Computed values

* individual Cu ad-atom on Cu(100) whose topmost layer has one in four atoms replaced by Mo: r2SCAN+rVV10 (remark: this method missed its lab check on metal adatoms; the added element's arrangement is assumed) adsorption energy referenced to the isolated gas-phase atom (negative if bound) -3.561 eV